Simulation summary

Compound	Symmetry	Method	⟨dNN⟩ (Hg site, 4-fold coordination) [angstrom]
Hg4S3Se	Cm	DFT (r2SCAN)	2.595
HgZnSeTe	Cc	DFT (PBEsol)	2.734